Computed values

* reconstructed bare β-Ga<sub>2</sub>O<sub>3</sub>(010), recoil ejection of Ga from the surface, kick 50° from the outward normal at a random open azimuth to the Ga atom with 4 Ga-O bonds to the surface, 0.29 Å below the highest atom, 1.37 nm² cell at 0 K: r²SCAN (remark: on a coarse k-mesh that may miss the band edges) calculated band gap of the slab (before the kick) 1.99 eV
* OH-terminated a-InGaZnO<sub>4</sub>, reconstructed, with 6.9 F/nm² substituted for OH, recoil ejection of GaF from the surface, kick along the outward normal to the group GaF as a whole with ligands that it shared with its neighbours, which has 3 Ga-O, 1 Ga-F and 1 F-In bonds to the surface and whose Ga lies 1.70 Å below the highest atom, 1.16 nm² cell at 0 K: r²SCAN (remark: a learned potential made the glass; on a coarse k-mesh that may miss the band edges) calculated band gap of the slab (before the kick) 1.98 eV
* monolayer of MoS2, then modified (added F: 2.9 per nm²), recoil ejection of S2MoF3 from the surface, kick along the outward normal to the group S2MoF3 as a whole, which has 2 S-Mo bonds to the surface and whose S lies 3.93 Å below the highest atom, 1.40 nm² cell at 0 K: r²SCAN (remark: on a coarse k-mesh that may miss the band edges) calculated band gap of the slab (before the kick) 0.33 eV
* bare buckled-dimer Si(100)-p(2×2) + Br (3.4 nm⁻²), recoil ejection of SiBr from the surface, SiBr with 3 Si-Si bonds to the surface given a translational kick straight out along the normal, its Si starting 2.08 Å under the highest atom, in a 1.18 nm² cell at 0 K: r²SCAN (remark: on a coarse k-mesh that may miss the band edges) calculated band gap of the slab (before the kick) 0.78 eV